Simulation summary

| Formula | Space group | Method | Average volume per atom [Å³/atom] |
|---|---|---|---|
| KNaPbS2 | C2/m | r2SCAN+rVV10 | 30.0 |